Calculated properties

- vacant O site near the junction of HfSiO$_{4}$ with the (001) surface of Si, 0.4 Å inside the amorphous HfSiO$_{4}$ layer from interface 1, the top (001) Si face: HISS (remark: one site in one model; a lower structure may be missing; the same calculation in HSE06 missed its lab check) +2/0 trap level above the silicon valence band edge 0.13 eV
- Se_Si + H near the SiO$_{2}$/Si(001) interface, 3.7 Å from interface 1 on the Si side: r²SCAN (remark: one site in one model; one charge is only metastable; the same calculation in HSE06 missed its lab check) +1/0 trap level above the silicon valence band edge 0.87 eV, 0/-1 trap level above the silicon valence band edge 1.07 eV
- N_Si + H near the Si$_{4}$O$_{5}$N$_{2}$/Si(001) interface, 2.1 Å from interface 1 on the Si side: TASK (remark: one site in one model; one charge is only metastable; the passivant doesn't stay bonded at the defect; includes a wider rearrangement of the stack; its depth differs with its charge; the same calculation in HSE06 missed its lab check) +2/+1 trap level above the silicon valence band edge -0.36 eV, +2/0 trap level above the silicon valence band edge -0.74 eV, 0/-2 trap level above the silicon valence band edge 1.97 eV